DFT results

AuBi4CuSn4 (C2), under biaxial strain of +1.6% in the (001) plane; GGA-PBE; longest Sn–X distance (X = first-shell neighbor) 3.424 angstrom; lattice strain Δd/d0 of the (001) planes -1.440 %
SSnTe (P21/m), under biaxial strain of +3% in the (010) plane; PBE+D3(BJ); longest Sn–X distance (X = first-shell neighbor) 2.983 angstrom; lattice strain Δd/d0 of the (010) planes -1.915 %
ordered Sn0.25Ge0.75Se (Pm), under biaxial strain of -1.5% in the (001) plane; rev-vdW-DF2; longest Sn–X distance (X = first-shell neighbor) 2.819 angstrom; lattice strain Δd/d0 of the (001) planes 0.635 %
Au3Co3Sn2 (Amm2), -1% strain applied along the [100] axis; GGA-PBEsol; longest Sn–X distance (X = first-shell neighbor) 2.905 angstrom
HfS4Sn (Cmmm), at a pressure of 1.5 GPa; GGA-PBE; longest Sn–X distance (X = first-shell neighbor) 2.656 angstrom; volume change -1.986 %
GeSi10Sn (Cm), under biaxial strain of -3.6% in the (010) plane; GGA-PBE; longest Sn–X distance (X = first-shell neighbor) 2.521 angstrom; lattice strain Δd/d0 of the (010) planes 2.217 %
GeO8Si2Sn (Cmmm); GGA-PBE; longest Sn–X distance (X = first-shell neighbor) 2.066 angstrom
HfZr2SnO8 (Amm2); GGA-PBEsol; longest Sn–X distance (X = first-shell neighbor) 2.070 angstrom
ordered Sn0.7Si0.3 (Imm2), under biaxial strain of -2% in the (001) plane; GGA-PBEsol; longest Sn–X distance (X = first-shell neighbor) 3.253 angstrom; lattice strain Δd/d0 of the (001) planes 2.416 %
SnBi2Se2S (Imm2), +1% uniaxial strain along [010]; GGA-PBE; longest Sn–X distance (X = first-shell neighbor) 3.110 angstrom; average lateral strain -0.170 %
Ag12SbSn3 (Pmm2); r²SCAN; longest Sn–X distance (X = first-shell neighbor) 3.061 angstrom
PtSn4 (Ccce), under biaxial strain of -1% in the (001) plane; GGA-PBEsol; longest Sn–X distance (X = first-shell neighbor) 2.994 angstrom; lattice strain Δd/d0 of the (001) planes 0.697 %
ordered Sn0.75Ge0.25O2 (C2/m), -0.8% strain applied along the [010] axis; GGA-PBEsol; longest Sn–X distance (X = first-shell neighbor) 2.081 angstrom; average lateral strain 0.296 %
Mn2SnMoO7 (Cm), -1% biaxial strain in the (001) plane; DFT-LDA; longest Sn–X distance (X = first-shell neighbor) 2.225 angstrom; lattice strain Δd/d0 of the (001) planes 1.012 %
AuCu2Sn (Pmmn); r²SCAN; longest Sn–X distance (X = first-shell neighbor) 2.957 angstrom
MgSnZn2O4 (Cm), +3% uniaxial strain along [001]; rev-vdW-DF2; longest Sn–X distance (X = first-shell neighbor) 2.343 angstrom; average lateral strain -0.834 %